Simulation summary

Experimentally, SnO2 (tetragonal, P42/mnm) has a density of 6950 kg/m³, or 6.95 g/cm³ (293 K). At the DFT (PBE) level, SnO2 (C2221, no. 20) shows a ρ of 3.546 g/cc, a nearest-neighbor distance averaged over all atoms of 1.951 angstrom, a cell parameter a of 5.743 angstrom, a b-axis length of 10.05 angstrom, a unit cell dimension c of 9.785 angstrom and an average Sn-site bond length (4 nearest neighbors) of 1.960 angstrom.